DFT results

When Cu2HgPbSe2Te2 (Fmm2) is calculated with DFT-PBEsol, the bulk modulus is 53 GPa.

We ran DFT-PBEsol on cubic SrCaAgP (No. 216) and found that its bulk modulus is 48 GPa.